r2SCAN+rVV10 run on β-Si3N4(0001) with 6.0 × 10¹⁴ NH2/cm² and 6.0 × 10¹⁴ NH/cm², etch step (*N)2(*NH)Si(OCH3) + HF(g) + H2O(g) → (*N)2SiF(OCH3)···*NH2 + H2O(g) (HF adding across the Si-N back bond (to *NH), with H2O as the proton's relay), 1.50 nm² supercell finished: length of the newly formed Si–F bond in the product = 1.74 angstrom, length of the newly formed N–H bond in the product = 1.04 angstrom
CCSD(T)//ωB97X-D3(BJ) run on the gas-phase dissociative electron attachment e⁻ + ZrOCl2 → ZrCl2⁻ + O (remark: not checked against measurements) finished: minimum energy thermochemically required for the reaction at 0 K = 6.13 eV
PBE0-D3(BJ)//ωB97X-D3(BJ) run on gas-phase dissociative electron attachment e⁻ + Sc(SiMe3)Cl2 → ScCl2 + SiMe3⁻ (remark: not checked against measurements) finished: minimum energy thermochemically required for the reaction at 0 K = 1.59 eV
PBEsol run on anatase TiO2 with 3 Zr for Ti in 8 formula units, one quasi-random cell, stress-free, space group P2, the ideal anatase cell's axes a ≤ b (remark: the same calculation in PBEsol on the r2SCAN+rVV10 structure missed its lab check) finished: high-frequency dielectric constant along a = 5.88, high-frequency relative permittivity ε∞ in the b direction = 5.88, c-axis electronic dielectric constant = 5.39
transition-state theory on rev-vdW-DF2//r2SCAN+rVV10 run on methylated amorphous SiO2 (a model of SiOCH), with 2.8 Si-CH3 and 1.4 OH per nm², carrying the product of Ru(chd)(CO)3 → Ru(chd)(CO)2* + CO, reaction Ru(chd)(CO)2* + H2 → Ru(chd)(CO)2(H2) (which leaves the surface), in-plane cell area 1.45 nm², pressure of the gas 10 Pa (remark: not checked against measurements; one patch of a glass that a learned potential made; the slab may have a lower form) finished: Ea(from adsorbed state, 250 °C) in the Arrhenius rate law = 0.32 eV, log10(k/s⁻¹) from the adsorbed state at 250 °C = 8.9, log10(k_−1/s⁻¹) for the reverse step at 250 °C = 9.5, log10 of the fraction of impinging molecules that react at 250 °C = -3.3
HSE06 ΔSCF on r2SCAN+rVV10 geometries run on hydroxylated monoclinic HfO2(-111), with 2.3 terminal OH and 2.3 bridging OH per nm², surface Hf atom (bonded to 6 O, and to O of the adsorbate; 1.6 Å below the adsorbate-free surface's top heavy atom) beside the adsorbed product of the step (O)2HfCl2* + H2O → (O)2HfCl(OH)* + HCl (earlier: HfCl4 binds at O-H and loses Cl as HCl, then the grafted group loses Cl as HCl to another O-H), coverage 0.76 per nm² (remark: its lab check passed, but had no case like this; its calibration, in a metal, may not carry over; the product may have lower forms; less sure for a transition metal in a compound) finished: EB(Hf 4f7/2) (adsorbate-free surface E_vac = 0, calibrated to one experimental line) = 21.64 eV
transition-state theory on r2SCAN+rVV10 run on bare Mo(110), bis(acetylacetonato)dioxomolybdenum adsorbed on a full inhibitor layer of aniline (bound by aniline → C6H6N* + ½ H2; 2.6 per nm²), 1.54 nm² cell, gas at 10 Pa (remark: not checked against measurements; with estimated vibrations) finished: log10 of the equilibrium fractional coverage by the intact molecule at 250 °C, ignoring reactions = -4.2
rev-vdW-DF2 run on SiHOCH(CH2N(CH3)2)(CH3) adsorbed on Ni(111) finished: shortest N–Ni bond length between adsorbate and surface = 2.23 angstrom, shortest Si–Ni bond length between adsorbate and surface = 2.16 angstrom, shortest H–Ni bond length between adsorbate and surface = 1.60 angstrom, longest C–C bond in the adsorbed species = 1.54 angstrom, longest carbon-nitrogen bond length in the adsorbate = 1.49 angstrom, C-O bond length of the adsorbed species = 1.46 angstrom
RPBE on r2SCAN geometries run on NTi (space group Fm-3m, cubic), vacancy-mediated Fe diffusion, substitutional on the Ti site, paired with V_Ti (remark: not checked against measurements) finished: solute–vacancy binding energy (positive = attractive) = -0.01 eV
ωB97M-V/C-PCM//B3LYP-D4 run on Si-Si bond cleavage in Si(OH)F2-SiH3 (a cluster model of silicon) by HF in aqueous solution, microsolvated by 3 extra waters, 1 mol/L etchant, associative route (remark: this method missed its lab check) finished: largest free energy barrier at 25 °C measured from the reactants or any preceding minimum = 111.0 kJ mol⁻¹, log₁₀(k_TST/s⁻¹) per bond (25 °C, [etchant] = 1 M) = -6.6
HSE06 run on PdSiTi (space group Pnma, orthorhombic), relaxed using the r2SCAN functional, b the shortest axis and c the longest finished: a-axis ρ₀λ figure of merit in the constant-mean-free-path approximation = 186 ×10⁻¹⁶ Ω m², resistivity–mean free path product for transport along b, constant-λ approximation = 101 ×10⁻¹⁶ Ω m², (ρ₀λ)_c, constant mean free path = 137 ×10⁻¹⁶ Ω m², ρ0λ from the directionally averaged conductivity in the constant-mean-free-path approximation = 133 ×10⁻¹⁶ Ω m²
HISS run on extra H atom at an interstitial site near the amorphous Al2O3/amorphous InGaZn4O7 interface, depth of 3.9 Å in amorphous Al2O3 from interface 1, 1 O neighbor(s) in charge state +1, 2 Al neighbor(s) in charge state -1, EF = E_VBM of a-InGaZn4O7, referenced to molecular H2 (remark: one site in one model; not checked against measurements) finished: formation energy (q = +1) = -3.63 eV, formation energy (q = 0) = 2.68 eV, formation energy (q = -1) = 4.95 eV
r2SCAN+rVV10 run on rutile TiO2 with 1 Sc for Ti and 1 P for Ti in 8 formula units, lowest arrangement found, stress-free, space group Cm (remark: not checked against measurements) finished: effective coordination number (ECoN) of P = 4.9, largest P displacement magnitude u_max from ideal positions = 0.37 angstrom, mean distance between scandium and its coordinating neighbours = 2.075 angstrom, shortest Sc–X bond (X = any bonded atom) = 2.062 angstrom, effective coordination number (ECoN) of Sc = 6, largest Sc displacement magnitude u_max from ideal positions = 0.07 angstrom
HSE06 ΔSCF on r2SCAN geometries run on 4H-SiC (space group P63mc), interstitial Ru, 4H polytype, charge +2, atom: Ru with 6 Si at 2.16 to 2.65 Å and 6 C at 2.19 to 2.22 Å, part of the defect (remark: such values missed their lab check, which had only other elements) finished: Ru 3d BE shift referenced to the ruthenium-on-silicon defect with charge 0 = 1.62 eV
LAK on r2SCAN geometries run on non-crystalline In-Ga oxide of metal composition In:Ga = 1:5, O atom (of a hydroxyl; neighbours Ga at 1.94 Å (which has 5 O), Ga at 2.16 Å (5 O); H at 0.978 Å; 0.98 Å from the defect) at interstitial H (charge -1; as a hydroxyl; nearest metals Ga at 2.6 Å, Ga at 2.6 Å, Ga at 2.7 Å, Ga at 2.8 Å and Ga at 2.8 Å) (remark: such values missed their lab check; a learned potential made the glass; metals trap two of the electrons, and in HSE06 such forms are almost never as stable as charge +1; includes a lasting rearrangement of the glass) finished: ¹⁷O C_Q = -5.05 MHz, quadrupolar asymmetry = 0.68
ωB97M-V//ωB97X-D3(BJ) run on gas-phase dissociative electron attachment e⁻ + InMeF2 → InMeF⁻ + F (remark: not checked against measurements) finished: minimum energy thermochemically required for the reaction at 0 K = 2.88 eV
r2SCAN+rVV10//rev-vdW-DF2 run on CH3CHCHCH2 adsorbed on Rh(211) (remark: the same calculation in rev-vdW-DF2 missed its lab check; the slab's lower magnetic state isn't used) finished: formation energy referenced to gas-phase CH4 and H2 = 1.84 eV
r²SCAN run on Al0.67Sc0.33N in the flat-layer P6_3/mmc-type hexagonal structure (planarity imposed), cation sites 6.25% occupied by Ti and 2.08% vacant for charge neutrality, fully relaxed, single Al28Sc16Ti3N48 SQS (remark: the same calculation in HSE06 missed its lab check) finished: calculated VBM–CBM gap (counting any defect levels) = 1.57 eV
PBEsol on rescaled r2SCAN geometries (VASP) run on Al (space group Fm-3m), Se on Al's site at the intrinsic stacking fault on (111), relative to its site in the bulk (remark: not checked against measurements; a lower structure may be missing) finished: site energy ΔE in a hexagonal (ABA) stacking environment, 1.2 Å from the central plane of the planar defect = -0.130 eV, site energy at 3.5 Å from the fault center (cubic stacking) = -0.026 eV
a collision-limit estimate on ωB97M-V//PBE0-D3(BJ) run on gas-phase reaction [Hf(SMe)4]2 → 2 Hf(SMe)4 (remark: not checked against measurements) finished: log10 k∞ (s⁻¹), upper bound, 200 °C = 1.7, log10 k∞ (s⁻¹), upper bound, 300 °C = 4.8, log10 k∞ (s⁻¹), upper bound, 400 °C = 7.0
ωB97M-V//r2SCAN+rVV10 run on N2 adsorbed on OH-terminated amorphous InGaZnO4 (6.9 OH nm⁻²), molecular adsorbate, areal density 0.86 nm⁻² (remark: not checked against measurements; one small patch, and a learned potential made the glass; the surface is metastable, as it has a lower form) finished: adsorption energy E_ads (negative = exothermic) = -0.21 eV
PBEsol ΔSCF on r2SCAN+rVV10 geometries run on bare NiSi(010), in the setting Pnma, whose b is the shortest axis, surface Ni atom (bonded to 5 Si, and to Cl of the adsorbate; level with the adsorbate-free surface's top heavy atom) beside intact adsorbed MoCl5, coverage 0.89 per nm² (remark: its lab check passed, but had no case like this; the thin slab distorts; the surface is metastable, as it has a lower form; partly dissociated, with a bond stretched by over 18%; at best metastable, as a reacted form is lower) finished: nickel 2p3/2 core-electron binding energy shift (ΔCEBE) from the same level in the substrate = -1.06 eV
HSE06 run on α-Al2O3 (space group R-3c, rhombohedral), C at the O position (C_{O}), charge -1, spin 1/2, about C2 symmetry, nucleus: Al with 5 O at 1.87 to 2.10 Å and 1 C at 1.96 Å, 1.96 Å from the atom with the most spin, mean of 2 alike (remark: the isotropic part lacks core polarization) finished: ²⁷Al principal hyperfine constant Aii (smallest in magnitude) = 51.4 MHz, principal ²⁷Al hyperfine coupling of second-largest magnitude = 51.9 MHz, ²⁷Al principal hyperfine constant Aii (largest in magnitude) = 71.0 MHz
r²SCAN run on Cu_i in amorphous TaC, relaxation started from the biggest holes in the network, averaged over sites (remark: this method missed its lab check; a learned potential made the glass; other atoms move most in some hops; the glass settled further at some sites; single hops understate the barrier to diffusion) finished: lowest barrier for a single hop = 1.28 eV, formation energy of the saddle-point configuration of the lowest-barrier hop, with μ_Cu = E(bulk Cu) = 1.25 eV